| Compound | Space group | System | Functional | Remark | Result |
|---|---|---|---|---|---|
| As1 Ge1 La4 Se2 | #74 | Imma chemical order, 62% hetero-pairs | DFT-PBEsol | - | E_form -1.65 eV per atom |
| Pt2 S6 Se1 Te1 V2 | #8 | - | HSEsol | - | maximum local spin moment 1.408 Bohr magnetons |
| In5 Te6 | #12 | - | MACE-MPA-0 (machine-learned potential) | - | E_form -0.32 eV per atom |
| γ′-TiNi3 | - | - | TPSS | - | mean carrier speed at the Fermi energy 1.893 10⁵ m/s |
| Co1 Fe1 Ni2 | #25 | [001], [100] shear strain component = +1.5% | DFT-PBEsol | - | calculated energy gap 0.00 eV |
| Br4 Cu1 In1 | #82 | - | r2SCAN-L | doubtful: it relaxed to a cell whose proportions differ from the given one's by over 8% | E_form -0.85 eV per atom |
| Co1 Ga1 Hf1 Rh1 | #216 | - | SevenNet-l3i5 (machine-learned potential) | - | E_form -0.67 eV per atom |
| C5 Si3 Ta1 Ti1 | #8 | - | DFT (r2SCAN) | - | atomic volume 11.6 Å³ per atom |